formula & space group & system & method & remark & surface energy per unit area [J/m2] \\
\hline
tetragonal W$_{3}$MoCr$_{2}$(101) surface & P4/mmm, No. 123 & slab thickness = 8.7 Å & r²SCAN+rVV10 & doubtful: a missing or small moment may come from starting with too little spin, or none & 4.12 \\
monoclinic Fe$_{2}$Pt$_{2}$Pd$_{5}$(010) surface & C2/m, No. 12 & slab thickness = 3.8 Å & HISS & doubtful: it includes the strain energy of another functional's geometry & 1.58 \\
tetragonal MoRu$_{4}$Al$_{3}$(100) surface & I4/mmm, No. 139 & slab thickness = 6.4 Å & HSE06 & doubtful: it includes the strain energy of another functional's geometry & 2.85 \\
Mg2In7 & P-31m & (0001) surface, 21.9 Å film & r²SCAN & - & 0.55 \\